DFT results

trigonal MgLaNi2P2 (P-3m1, No. 164), zinc atom occupying a magnesium lattice site, on 1 of 4 sublattice sites by HSE06 -> DOS near EF (about ±0.4 eV) 0.333 states/eV per atom
tetragonal YTaCo4B4 (P4/mmm, No. 123), neutral tantalum vacancy, 40-site supercell by r²SCAN+rVV10 -> DOS near EF (about ±0.4 eV) 0.458 states/eV per atom